Calculations on a Cl atom (bonded to Hf, and to Ti of the surface; one of 3 alike) of intact adsorbed HfCl4 on clean C54-TiSi2(001) (surface coverage 0.64 nm⁻²) with RPBE ΔSCF on r²SCAN+rVV10 geometries (remark: its lab check passed, but had no case like this; the thin slab distorts; the surface is metastable, as it has a lower form; partly dissociated, with a bond stretched by over 18%) yield a core-level Cl 2p3/2 binding energy (from the Fermi level, calibrated to one measured line) of 199.08 eV. With PBEsol, we obtain for SrPdAs (space group P63/mmc) (r2SCAN lattice parameters and atomic positions) a mean Fermi velocity of 6.54 ×10⁵ m/s. Calculations on an intermediate of the gas-phase ligand exchange Rh(cod)Cp + AlH3 → RhH(cod) + AlH2Cp (singlet, with both the old and the new bonds; cod: 1,5-cyclooctadiene) with ωB97X-D3(BJ) yield a Rh-C distance (bond that the reaction breaks) of 2.28 Å, a Rh-C Mayer bond order (bond that the reaction breaks) of 0.73, a Al-H distance (bond that the reaction breaks) of 1.75 Å, a Al-H Mayer bond order (bond that the reaction breaks) of 0.43, a Rh-H distance (bond that the reaction forms) of 1.63 Å and a Rh-H Mayer bond order (bond that the reaction forms) of 0.54. Calculations on HfO2/Si(001) interface with a nearby oxygen vacancy (2.6 Å into the amorphous HfO2 from interface 2, the lower (001) face of Si against HfO2, at a site bonded to 3 Hf, Fermi level at the VBM of Si, against O2 molecules) with HSE06 (remark: one site in one model; a lower structure may be missing; not checked against measurements) yield a formation energy (charge +2) of 3.30 eV. Calculations on gas-phase cleavage of the parent ion C2H5Br⁺ into the fragment ion C2H5⁺ and atomic Br (parent molecule: bromoethane) with ωB97M-V//ωB97X-D3(BJ) (remark: not checked against measurements) yield a dissociation energy at 0 K of 0.79 eV. Calculations on the initial uptake of bis(2,4-dimethylpentadienyl)ruthenium after the inhibitor acetic acid (100 Pa; a full layer wherever it stays) on Ru(0001) (bare) versus SiOCH, represented by methylated amorphous SiO2 with 2.8 Si–CH3 and 1.4 OH per nm² (p_precursor = 10 Pa) with transition-state theory on r²SCAN+rVV10 (no better than guessing on published processes) (remark: this method missed its lab check on sticking probabilities; first steps on ideal surfaces, not a film's selectivity; one patch of a glass that a learned potential made; the slab may have a lower form; this approach missed its lab check on selectivity; uptake on Ru(0001) is rough; uptake on SiOCH is rough) yield a log10 of the uptake rate on Ru(0001) over that on SiOCH (150 °C) of -22.1, a log10 of the uptake rate on Ru(0001) over that on SiOCH (250 °C) of -18.3 and a log10 of the uptake rate on Ru(0001) over that on SiOCH (350 °C) of -15.7. With HSE06-D3(BJ)//r²SCAN+rVV10, we obtain for the reaction N-AlMe2* + N → N-AlMe(CH2)* + NH (hydrogen abstraction by a radical; following N-H* + AlMe3 → N-AlMe2* + CH4; the grafted Al is bonded to one N and one NH2 of the surface) on AlN(10-10) surface with one NH2 bonded to each topmost Al atom and one H to each topmost N atom (in-plane supercell area of 0.93 nm²) a lowest unoccupied level of the slab (after the step, with any gaseous product gone, relative to vacuum) of -2.22 eV. With transition-state theory with Eckart tunneling on r²SCAN-D4//ωB97X-D3(BJ), we obtain for the vapor-phase conversion of WF6 to W(N(CH3)2)F5 by protonolysis with HN(CH3)2 (byproduct HF) (remark: the same calculation in ωB97M-V missed its lab check on rates) a log10 of the rate constant in cm³ molecule⁻¹ s⁻¹ (100 °C, high-pressure limit) of -25.5, a log10 of the rate constant in cm³ molecule⁻¹ s⁻¹ (200 °C, high-pressure limit) of -23.1, a log10 of the rate constant in cm³ molecule⁻¹ s⁻¹ (300 °C, high-pressure limit) of -21.6 and a log10 of the rate constant in cm³ molecule⁻¹ s⁻¹ (400 °C, high-pressure limit) of -20.4.